First-principles data

V_O–2H complex near the interface of m-HfO2(001) on a-SiO2, 2.5 Å from interface 1 in m-HfO2 / r2SCAN (remark: one site in one model; the passivant doesn't stay bonded at the defect; its depth differs with its charge; not checked against measurements) / binding energy (positive if bound) relative to 2 free H atoms (Fermi level at the VBM of monoclinic HfO2): 8.31 eV